Computed values

## ScGaAl2N4 (Cm)
vdW-DF-C09 results
orientationally averaged effective hole mass (harmonic average): 2.181 m0

## Sn2PtS6 (P-31m)
OFR2 results
orientationally averaged effective hole mass (harmonic average): 1.382 m0